[PBEsol] Ca6Mg2CN [P4/mmm]: cell volume per atom = 25.4 Å³/atom